{"compound": "YAuGa5", "space_group": "P4/mmm", "method": "DFT-r2SCAN", "wavelength (dip in reflectance) [nm]": 670, "reflectance (dip in reflectance) [%]": 61}
{"compound": "Ta7Nb5", "space_group": "Immm", "method": "DFT-r2SCAN", "wavelength (dip in reflectance) [nm]": 570, "reflectance (dip in reflectance) [%]": 41}
{"compound": "La2MgGa7", "space_group": "P-4m2", "method": "DFT-r2SCAN", "wavelength (dip in reflectance) [nm]": 720, "reflectance (dip in reflectance) [%]": 58}
{"compound": "BaScPt2Ga2", "space_group": "P-3m1", "method": "DFT-r2SCAN", "wavelength (dip in reflectance) [nm]": 520, "reflectance (dip in reflectance) [%]": 44}
{"compound": "La4InGa2", "space_group": "R-3m", "method": "DFT-r2SCAN", "wavelength (dip in reflectance) [nm]": 580, "reflectance (dip in reflectance) [%]": 54}
{"compound": "La2PdAgZn4", "space_group": "Amm2", "method": "DFT-r2SCAN", "wavelength (dip in reflectance) [nm]": 630, "reflectance (dip in reflectance) [%]": 56}
{"compound": "NbNiIn", "space_group": "I4mm", "method": "DFT-r2SCAN", "wavelength (dip in reflectance) [nm]": 690, "reflectance (dip in reflectance) [%]": 48}
{"compound": "ScHfPSe", "space_group": "R3m", "method": "DFT-r2SCAN", "wavelength (dip in reflectance) [nm]": 490, "reflectance (dip in reflectance) [%]": 31}
{"compound": "TmAu2", "space_group": "I4/mmm", "method": "DFT-r2SCAN", "wavelength (dip in reflectance) [nm]": 430, "reflectance (dip in reflectance) [%]": 37}
{"compound": "La3Y2Rh2", "space_group": "C2/m", "method": "DFT-r2SCAN", "wavelength (dip in reflectance) [nm]": 480, "reflectance (dip in reflectance) [%]": 47}
{"compound": "LaCuSb2", "space_group": "P4/nmm", "method": "r2SCAN+rVV10", "wavelength (dip in reflectance) [nm]": 700, "reflectance (dip in reflectance) [%]": 44}
{"compound": "CaLa2Pd4As4", "space_group": "Pmmm", "method": "DFT-r2SCAN", "wavelength (dip in reflectance) [nm]": 610, "reflectance (dip in reflectance) [%]": 40}
{"compound": "V3Al", "space_group": "P4/mmm", "method": "DFT-r2SCAN", "wavelength (dip in reflectance) [nm]": 440, "reflectance (dip in reflectance) [%]": 48}
{"compound": "ZrNi2Ga2", "space_group": "P4/nmm", "method": "DFT-r2SCAN", "wavelength (dip in reflectance) [nm]": 450, "reflectance (dip in reflectance) [%]": 40}
{"compound": "Sc2MgRh4In", "space_group": "R-3m", "method": "DFT-r2SCAN", "wavelength (dip in reflectance) [nm]": 390, "reflectance (dip in reflectance) [%]": 35}
{"compound": "Y2RuGa3", "space_group": "P63/mmc", "method": "DFT-r2SCAN", "wavelength (dip in reflectance) [nm]": 410, "reflectance (dip in reflectance) [%]": 46}